Formula & Symmetry & System & Functional & Remark & Result \\
\hline
ferroelectric lithium tantalate & - & P-on-O substitution (PO) & r²SCAN & - & shortest P–Li separation, defect charge -1 2.23 angstrom; off-centre displacement of the P atom at charge -1 0.45 angstrom \\
clean ruthenium (0001) surface & - & (cyclopentadienyl)trimethoxohafnium adsorbed on a full inhibitor layer of butanethiol (bound by BuSH → C4H9S* + ½ H2; 5.7 per nm²), 1.57 nm² supercell, gas pressure 10 Pa & transition-state theory on optB88-vdW//r2SCAN+rVV10 & not checked against measurements; with estimated vibrations & log10 θ$_{eq}$ of the intact molecule at 250 °C, neglecting reactions -8.5 \\
amorphous In-Zn-O with In:Zn = 1:5 & - & O atom (bonded to 1 In and 3 Zn; 3.42 Å from the defect) at interstitial H (charge +1; as a hydroxyl; nearest metals Zn at 2.4 Å, Zn at 2.4 Å, Zn at 2.6 Å, Zn at 2.7 Å and Zn at 2.7 Å) & r²SCAN & not checked against measurements; a learned potential made the glass; without the cell's charged background, about 0.2 eV higher per unit of positive charge; with the core hole its sign may differ & initial-state O 1s core-level binding energy shift relative to the O average in the defect-free film -0.35 eV; initial-state O 1s core-level shift (CLS) from the same atom's binding energy in the pristine structure 0.04 eV \\
two-atom system of uncharged K and Co in free space & - & lowest electronic state found, relative to the separated-atom limit & scalar-relativistic PBE0 & not checked against measurements & interaction energy ΔE$_{int}$ at 1.8 Å 1.817 eV; interaction energy ΔE$_{int}$ at 2 Å 0.612 eV; interaction energy ΔE$_{int}$ at 2.2 Å -0.123 eV; interaction energy ΔE$_{int}$ at 2.4 Å -0.580 eV \\
MgCp2 adsorbed on α-cristobalite SiO2(101) with 4.9 single silanols per nm² & - & non-dissociative adsorption, θ = 0.61 nm⁻² & ωB97M-V//r2SCAN+rVV10 & the same calculation in r2SCAN+rVV10 missed its lab check; partly dissociated, with a bond stretched by over 18% & E$_{slab}$+ads − E$_{slab}$ − E$_{ads}$,free -0.83 eV \\
a-Si:H (10% H, H$_{12}$Si$_{108}$ cell) & - & one CO molecule, passing through the 16-membered silicon ring at one cell's bottleneck, centered 1.37 Å from the nearest atom of the glass before gas insertion, closest approach C to H 1.89 Å & transition-state theory on r2SCAN+rVV10 & not checked against measurements; a learned potential made the glass; for the intact gas, which may also react with the glass; uncertain by an order of magnitude or more; a real film may be far more permeable & common logarithm of that cell's permeation coefficient in mol/(m s Pa) for a dilute gas at 25 °C -41.9; common logarithm of that cell's permeation coefficient in mol/(m s Pa) for a dilute gas at 200 °C -32.1; common logarithm of that cell's permeation coefficient in mol/(m s Pa) for a dilute gas at 400 °C -27.1 \\
amorphous oxide with a metal composition of In:Ga:Zn = 1:3:2 & - & O atom (bonded to 3 Ga; 3.75 Å from the defect) at an O vacancy holding two H (charge 0; as two H on metals; the missing O was bonded to 2 Ga and 1 Zn; nearest metals Ga at 1.7 Å, Zn at 2.0 Å, Ga at 2.0 Å, Ga at 3.1 Å and In at 3.4 Å) & HSE06 on r2SCAN geometries & such values missed their lab check; a learned potential made the glass & C_Q(¹⁷O) 6.67 MHz \\
[Au(C$_3$H$_4$N$_2$)(H$_2$O)]+ (solvent: water) & - & linear, singlet, ligand bound by 1 ring N, protonated at ring N; ligand, in any protonation state: imidazole & B3LYP-D4/C-PCM with no outer waters & - & max. harmonic vib. freq. 3779 cm-1 \\
CH3CH2CH2CH adsorbed on Rh(111) & - & - & rev-vdW-DF2 & some starts fell apart, so it may be short-lived & shortest C–Rh bond length between adsorbate and surface 2.02 angstrom; shortest H–Rh bond length between adsorbate and surface 1.72 angstrom; adsorbate C–H bond length 1.25 angstrom; longest C–C bond in the adsorbed species 1.54 angstrom \\
nickel monosilicide (NiSi) & Pnma & P-on-Si substitution (PSi) & r²SCAN & - & relaxation volume V$_{rel}$ calculated with a supercell of 192 lattice sites 0.1 Å3; shortest defect–Ni distance 2.20 angstrom; QTAIM charge of the P defect atom -0.34 e \\
Si$_{32}$P$_4$O$_{74}$ model of phosphosilicate glass with one phosphorus atom per eight silicon atoms & - & one CO2 molecule, diffusion bottleneck of a single cell, in an Si8P2O10 ring, centered 2.21 Å from the closest atom of the guest-free glass, closest contact d(C–O) = 2.60 Å & r2SCAN+rVV10 & the glass is a bond-switching model & hop length d over the migration barrier 5.4 angstrom; Δr$_{max}$ of the glass atoms (initial to final state of the jump) 1.2 angstrom; E$_m$ of that single hop from its higher-energy site (coarser settings) 0.10 eV; barrier height of that single hop above the lower of its two minima, at coarser numerical settings 0.88 eV \\
Cu_Ti point defect 4.2 Å beneath the Al-terminated (110) surface of γ-TiAl & - & indices given with respect to the four-atom unit cell & rev-vdW-DF2 & - & signed vertical distance of Cu above the clean slab's top atoms -4.13 angstrom; Cu displacement from the ideal lattice site 0.02 angstrom; Cu–Ti nearest-neighbour distance 2.76 angstrom; Cu–Al nearest-neighbour distance 2.80 angstrom; net charge on copper (Bader partitioning) -0.87 e; max. host atom displacement 0.11 angstrom \\